Calculated properties

[r2SCAN+rVV10] a-SiO₂ surface at a coverage of 4.1 F nm⁻², etch step (*O)2SiF2 + HF(g) → (*O)SiF3 + *OH (HF breaking the Si-O back bond; once the site has reacted with 1 HF), attack on the 1.60 Å bond of the Si with pre-reaction bonds to F (1.56, 1.57 Å) and O (1.60, 1.60 Å), in a cell of 1.45 nm² (remark: one patch of a glass that a learned potential made; one site of one small amorphous model; the surface is metastable, as it has a lower form): change in the cell's outward dipole (at the transition state, from the surface before the step) = -0.02 e Å, change in the cell's outward dipole (with the products adsorbed, from the surface before the step) = 0.10 e Å